DFT results

With rev-vdW-DF2, we obtain for Ir(chd)(cyclo[C(CH2CH2)CHCHCHCH]) adsorbed on Ir(100) (chd: 1,3-cyclohexadiene) (remark: an adsorbate's ring lies on the surface, and has nearly left its metal; some starts fell apart, so it may be short-lived) a nearest-neighbor distance from adsorbate Ir to surface Ir of 2.48 Å, a smallest bond length between C of the adsorbate and Ir of the surface of 2.13 Å, a d_max(Ir-C) within the adsorbate of 2.12 Å and a length of the longest C-C bond within the adsorbed species of 1.54 Å.